First-principles data

[r²SCAN+rVV10] BN (#194): layer height h from lowest to highest nucleus = 0 Å, monolayer strain on release from the crystal = 0.0 %, interlayer spacing in the crystal = 3.29 Å, closest interlayer contact distance = 3.29 Å
[r²SCAN+rVV10] La4SnBi2(110) (#122), terminated by Sn over La: workfunction = 3.69 eV
[DFT (r2SCAN)] GaAlN2 (I-42d), (101) surface, ending in half a plane of N over Ga: calculated band gap at the surface = 0.00 eV
[hybrid DFT (HSE06)] Sr3MoO6 (P21/c), Nb on Mo's site: (+1/−1) transition level above the valence band = 1.18 eV, (+1/−1) transition level below the conduction band = 2.52 eV
[r²SCAN+rVV10] Zr2VTe6 (#12): E_exf = 21.8 meV/Å^2, exfoliation energy = 96 meV atom⁻¹, interlayer binding energy for an energetically more favourable stacking = 22.1 meV/Å^2, monolayer density of states at the Fermi level = 0.21 per eV per atom, work function W of the 2D sheet = 5.30 eV
[r²SCAN+rVV10] RbCdBr3(011) (#62), terminated by Br over Cd, from the bulk band edges: valence band maximum below the vacuum level = 6.96 eV
[DFT (r2SCAN)] MnCu3(101) (#139), terminated by a half-occupied layer of Cu over Cu and Cu: workfunction = 4.34 eV
[DFT (r2SCAN)] 2H-AlN, beryllium-silicon pair (Be_Al–Si_Al): binding energy Eb for Be_Al⁰ + Si_Al⁺¹ ⇌ (Be_Al-Si_Al)⁺¹ (energy cost of separating the pair) = 0.08 eV, binding energy Eb for Be_Al⁻¹ + Si_Al⁺¹ ⇌ (Be_Al-Si_Al)⁰ (energy cost of separating the pair) = 0.63 eV
[DFT (r2SCAN)] LiBiF6(10-14) (#148), terminated by a half-occupied layer of F over a half-occupied layer of F and LiBiF2: surface relaxation Δz of the outer F atoms (relative to the slab center, outward positive) = 0.07 Å
[hybrid DFT (HSE06)] Bi1.867Ga0.133Te3 (R-3m), random alloy: calculated band gap = 0.99 eV
[DFT (r2SCAN)] Sr3In5(010) (#63), terminated by 2 Sr over 2 In: scalar surface stress ½ Tr f (positive if tensile) = 0.6 N/m
[DFT (r2SCAN)] Ba2InGaO5(011) (#74), terminated by a half-occupied layer of In over O, from the bulk band edges: valence band maximum below the vacuum level = 3.90 eV
[DFT (r2SCAN)] Ca2MgRh4Ge3(101) (#115), terminated by MgRh over RhGe: workfunction = 4.02 eV
[r²SCAN with HSE06 band edges] scheelite-type DyNbO4, chlorine replacing oxygen: PL FWHM (300 K, hole capture, initial charge 0) = 0.63 eV
[hybrid DFT (HSE06)] wurtzite BeO (#186), fluorine-hydrogen pair (F_O–H_i): μ_spin(q = +2) = 0 μB, μ_spin(q = 0) = 0 μB, μ_spin(q = -2) = 0 μB
[DFT (r2SCAN)] HfMo2 (Fd-3m), (311) surface, ending in half a plane of Mo over Hf: surface relaxation Δz of the outer Mo atoms (relative to the slab center, outward positive) = -0.24 Å
[r²SCAN with HSE06 band edges] Cu2InGaS4 (#82), fluorine replacing sulfur, at the chemical potential limit most favorable to the defect (remark: further charges may be stable): formation energy in the +1 charge state with the Fermi level at the valence band maximum = 0.30 eV, formation energy in the -1 charge state with the Fermi level at the valence band maximum = 2.81 eV, formation energy in the -2 charge state with the Fermi level at the valence band maximum = 5.18 eV
[r²SCAN on a learned potential's paths] SrZrO3 (#62), migration of the oxygen vacancy, ion charge: -2, path: the easiest that leads in all three directions: migration barrier Em for 3D percolation = 0.61 eV
[r²SCAN+U] BaCaCrF7(111) (#13), terminated by 4 F over 3 F: on-site magnetic moment μ of the outermost Cr atoms = 2.33 μB
[r²SCAN+rVV10 with HSE06 band edges] ordered ZrSe0.5S1.5 (#12), fluorine replacing selenium: (+1/0) donor level above the valence band = 1.33 eV, (+1/0) donor level below the conduction band = 0.01 eV
[r²SCAN with HSE06 band edges] CuScHfSe4 (Imma), Sc on Hf's site: (0/−1) acceptor level above the valence band = 0.01 eV, (0/−1) acceptor level below the conduction band = 0.58 eV
[r²SCAN with HSE06 band edges] ZnBe2S3 (#43), zinc-on-sulfur antisite defect, Wyckoff 16b, (x, y, z) = (0.02, 0.08, 0.62): emission FWHM at room temperature for electron capture in charge state +2 = 0.48 eV
[DFT (r2SCAN)] WSe2 (#194), interstitial gold diffusion, bulk 2H, q=+1 (remark: r2SCAN's barrier changed by -0.12 eV from the smaller supercell to the larger, so it may not be converged in the cell's size): (0 0 1) in-plane migration barrier = 0.42 eV
[r²SCAN+rVV10] InSbSe (Cm): E_exf = 37.4 meV/Å^2, exfoliation energy = 165 meV atom⁻¹, vacuum level shift ΔE_vac across the layer = 1.80 eV, layer height h from lowest to highest nucleus = 5.62 Å
[DFT (r2SCAN)] LiN3 (#12), neutral nitrogen vacancy, N-rich chemical potentials, position 4i, (x, y, z) = (0.38, 0, 0.26): unrelaxed defect formation energy = 0.94 eV, total moment difference (final − initial) = 1 μB
[DFT (r2SCAN)] Y0.125Bi0.875VO4 (#141), random mixed crystal: mean nearest-neighbour Y–O distance = 2.39 Å, mean nearest-neighbour Bi–O distance = 2.45 Å
[DFT (r2SCAN)] MgPd2 (#62), neutral magnesium vacancy, at the Mg-rich extreme: unrelaxed defect formation energy = 3.13 eV, total moment difference (final − initial) = 0.0 μB
[DFT (r2SCAN)] NbFe4Ru(111) (#216), terminated by Ru over Fe and, on the other side, terminated by 3 Fe over Nb: averaged surface energy E_surf = 2.62 J m⁻², azimuthally averaged mean surface stress (tensile > 0) = 1.8 N/m
[r²SCAN+rVV10] Ba4Hf3S10(100) (#139), terminated by Ba4Hf3S10 over Ba4Hf3S10, from the bulk band edges: valence band maximum below the vacuum level = 5.00 eV
[r²SCAN with HSE06 band edges] K2Zn(H2P2O7)2·2H2O (P-1), K vacancy (remark: further charges may be stable): (0/−1) acceptor level above the valence band = 2.07 eV, (0/−1) acceptor level below the conduction band = 5.06 eV
[r²SCAN+rVV10 with HSE06 band edges] Hg3Se2Cl2 (#199), mercury interstitial, at the chemical potential limit most favorable to the defect (remark: further charges may be stable): formation energy for EF in the middle of the band gap = 0.58 eV
[hybrid DFT (HSE06)] α-quartz SiO2, aluminum-fluorine pair (Al_Si–F_O): binding energy Eb for Al_Si⁰ + F_O⁺¹ ⇌ (Al_Si-F_O)⁺¹ (energy cost of separating the pair) = 0.94 eV, binding energy Eb for Al_Si⁻¹ + F_O⁺¹ ⇌ (Al_Si-F_O)⁰ (energy cost of separating the pair) = 2.18 eV, binding energy Eb for Al_Si⁻¹ + F_O⁻¹ ⇌ (Al_Si-F_O)⁻² (energy cost of separating the pair) = -0.91 eV